First-principles data

crystal; symmetry; case; functional; remark; result
Y₂Sc₂AlN₅; R3m, No. 160; O incorporated on the N sublattice (next to 6 Y), 1 out of 15; LDA; -; calculated gap between the highest occupied and lowest unoccupied levels 0.000 eV
CaCuP (112̄0); P6₃/mmc, No. 194; 4.0-Å-thick slab; r2SCAN; -; "avg. NN distance rNN 2.403 Å; extent of the slab's atomic coordinates along the surface normal 1.850 Å; minimum atomic pair distance r_min 2.203 Å"
HfZrS₃Te; P3m1, No. 156; As incorporated on the S sublattice (site 3 of 3), dopant: As, 16.7%; LDA; -; density of states within about 0.4 eV of the Fermi energy 0.327 states/eV per atom
SrCdGeTe4; -; (100) film, about 13 Å thick (on the ordered crystal's own axes), with Se for the outermost Te; HSE06@PBE; -; calculated direct band gap 1.258 eV
TiSSe; -; Br incorporated on the Se sublattice in a sheet, dopant: Br, 25%; PBE; doubtful; E_vac − EF 5.0 eV
MgCuAl₂; Cmcm, No. 63; neutral vacancy on the Al sublattice, periodic cell with 32 atoms; r2SCAN; -; "mean radial shift ⟨Δr⟩ of the defect's first neighbours (negative if inward) -0.028 Å; largest host-atom relaxation distance 0.169 Å"
NiRh2Te4; Cm; -; MACE-MPA-0 (machine-learned potential); -; "Hill shear modulus 30.49 GPa; polycrystalline Young's modulus (Hill) 81.29 GPa; highest Γ-point phonon frequency of the simulation cell 176.8 cm⁻¹; ΔH_mix relative to Rh₃Te₄ (C2/m) and Ni₃Te₄ (C2/m) -1.086 meV/atom"
LiCo2GaO4; C2/m; (010) surface, 4.2 Å film; PBE+U; -; CBM depth below vacuum 3.7 eV
HfTa2C3; P-3m1; -; LDA; doubtful: it includes the strain energy of another functional's geometry; E_form -0.8 eV/atom
TiNb₄CN₄; C2/m, No. 12; neutral vacancy on the Nb sublattice (next to 2 C and 4 N), periodic cell with 30 atoms; PBE; -; density of states within about 0.4 eV of the Fermi energy 0.380 states/eV per atom
SiGe₂N₄ (010); P2₁/m, No. 11; 7.6-Å-thick slab; PBEsol; -; surface energy σ 2.4 J/m²
hexagonal WS₂; -; Ga incorporated on the W sublattice, (0001)-oriented, in-plane biaxial strain of +4.5%, 1 of 8 sites doped; HSE06; -; calculated gap between the highest occupied and lowest unoccupied levels 0.000 eV
CrMo₃C₂N₂ (112̄0); P3̄m1, No. 164; 7.1-Å-thick slab; LDA; doubtful; density of states within about 0.2 eV of the Fermi energy 0.656 states/eV per atom
Ga₂Se₂Te; R3̄m, No. 166; nanosheet, 2-layer-thick film; rev-vdW-DF2; -; density of states within about 0.2 eV of the Fermi energy 0.291 states/eV per atom
Li₈PbO₆; R3̄, No. 148; neutral vacancy on the O sublattice, relative to the pure elements, supercell of 30 atoms; LDA; doubtful: it includes the strain energy of another functional's geometry; energy of formation 3.8 eV
Zr₂HfNbO₈; I4̄2m, No. 121; -; rSCAN; doubtful: it includes the strain energy of another functional's geometry; E_form -3.5 eV/atom
Mg3Al; P63/mmc; -; r2SCAN; -; density of states within about 0.4 eV of the Fermi energy 0.414 states/eV per atom
Hf₂Ti₂NbN₅; R3m, No. 160; Zr incorporated on the Hf sublattice (site 1 of 2), dopant: Zr, 25%; PBEsol; -; density of states within about 0.4 eV of the Fermi energy 0.370 states/eV per atom
ordered PbS₀.₅Se₀.₅; R3̄m, No. 166; neutral vacancy on the Se sublattice, periodic cell with 28 atoms; PBEsol; -; "mean radial shift ⟨Δr⟩ of the defect's first neighbours (negative if inward) -0.087 Å; largest host-atom relaxation distance 0.094 Å"
Ti; -; (0001) film, about 12 Å thick; WC; -; calculated bandgap 0.0 eV
CaAlAs; P3m1, No. 156; -; PET-MAD-S 1.6 (machine-learned potential); -; "Hill shear modulus 30.94 GPa; polycrystalline Young's modulus (Hill) 77.06 GPa; elastic stiffness c11 107.1 GPa; elastic stiffness c12 33.16 GPa; elastic stiffness c13 32.92 GPa; elastic stiffness c33 59.65 GPa"
ordered W₀.₇₅Mo₀.₂₅; Cmmm, No. 65; neutral vacancy on the Mo sublattice, W-rich case, periodic cell with 36 atoms; PET-OMAD-S (machine-learned potential); -; energy of formation 3.4 eV
HfZrGe2O8; I-4m2; -; MS2; -; harmonic mean of the directional hole effective masses 2.414 mₑ
BiAl₃O₆; R3, No. 146; Sn incorporated on the Bi sublattice, 1 out of 4; PBE; -; "lattice parameter a 5.127 Å; lattice constant c 13.55 Å; mean distance between the dopant and its 6 nearest neighbours 2.300 Å; ΔV_atom/V_atom -0.703 %"
ordered Sc₀.₅Ga₀.₅N (010); Pmmn, No. 59; 9.0-Å-thick slab; HSE06; -; CBM depth below vacuum 1.9 eV
TiGeO4; C2/c; -; PBE0; -; "calculated maximum gap around the Fermi energy 5.057 eV; calculated gap between the highest occupied and lowest unoccupied levels 5.057 eV"
CoNiAs₂ (010); Pnnm, No. 58; 12.5-Å-thick slab; PBE; -; surface energy σ 0.8 J/m²
Ga₂NP; Pmn2₁, No. 31; -; PBEsol; -; volume per atom 15 Å3/atom
Ba₂ZrTiO₆; Fm3̄m, No. 225; F incorporated on the O sublattice, 1 out of 24; vdW-DF2; doubtful: it includes the strain energy of another functional's geometry; ΔE_sub -0.4 eV
In₂AlNSb₂ (100); I4̄m2, No. 119; 4.1-Å-thick slab; PBEsol; -; E_vac − EF 4.5 eV
SnSeS; Imma, No. 74; -; PBE; -; volume per atom 26 Å3/atom
vacancy-ordered double perovskite Cs₂PbCl₆ (111); Fm3̄m, No. 225; 6.3-Å-thick slab; PBE0@PBE; -; CBM depth below vacuum 4.9 eV